the aqueous equilibrium [Co(H2O)6]²⁺ + C10H12N2O8⁴⁻ ⇌ [Co(C10H12N2O8)(H2O)]²⁻ + 5 H2O, ligand, in any protonation state: ethylenediaminetetraacetate
functional: r2SCAN-D4/SMD//B3LYP-D4 with no outer waters
remark: the same calculation in ωB97M-V/SMD missed its lab check; the method's mean absolute error on like measurements is 8.8 log units
binding constant expressed as log10 K at 25 °C: 44.3

an isolated pair of neutral Se and La atoms, lowest electronic state found, the interaction energy over the bare nuclei's repulsion
functional: scalar-relativistic r2SCAN
remark: not checked against measurements; r2SCAN's free La atom has a configuration that isn't the lowest in CCSD(T)
screening function at an interatomic distance of 1.8 Å: 0.000334
screening function at an interatomic distance of 2 Å: -0.000101
screening function at an interatomic distance of 2.2 Å: -0.000341